At the RPBE ΔSCF on r2SCAN+rVV10 geometries level, a surface Rh atom (bonded to 9 Rh, and to C of the adsorbate; 0.1 Å above the adsorbate-free surface's top heavy atom) beside intact adsorbed acetone on bare (111)-oriented rhodium surface (at a coverage of 1.01/nm²) shows a Rh 3d5/2 core-level binding energy relative to E<sub>F</sub> (calibrated against one experimental peak) of 306.96 eV and a XPS chemical shift of Rh 3d5/2 from the substrate component of -0.26 eV.